First-principles data

* rhombohedral Co3Ca (R-3m): r2SCAN formation energy 0.12 eV/atom
* monoclinic SeS (C2): r2SCAN+rVV10 formation energy 0.05 eV/atom
* trigonal MnSeF (P3m1): r2SCAN+rVV10 formation energy -1.57 eV/atom
* trigonal Nb3IBr7 (P3m1): r2SCAN+rVV10 formation energy -1.05 eV/atom
* orthorhombic Mn2WB (Cmcm): r2SCAN formation energy -0.20 eV/atom
* monoclinic Be2RbCsAs2 (Cm): r2SCAN+rVV10 formation energy -0.57 eV/atom
* tetragonal SnLa2Se (I41/amd): r2SCAN+rVV10 formation energy -1.61 eV/atom
* rhombohedral PuLiNa2I6 (R3): r2SCAN+rVV10 formation energy -1.40 eV/atom
* tetragonal Sn3Au4AgSr2 (P-4m2): r2SCAN formation energy -0.56 eV/atom
* trigonal Cr2TlRb3O8 (P-3m1): r2SCAN formation energy -1.97 eV/atom
* C21H13CdNO4 (P-1): r2SCAN+rVV10 formation energy -0.21 eV/atom
* monoclinic Pt8Mn2Hf (C2/m): r2SCAN formation energy -0.68 eV/atom
* orthorhombic AlMnTi (Amm2): r2SCAN formation energy -0.30 eV/atom
* hexagonal GaNi3LaB (P6/mmm): r2SCAN formation energy -0.49 eV/atom
* Mg5RhAu2In2 (P4/mbm): r2SCAN formation energy -0.38 eV/atom
* Tl3PmSe3 (P21/m): r2SCAN+rVV10 formation energy -1.08 eV/atom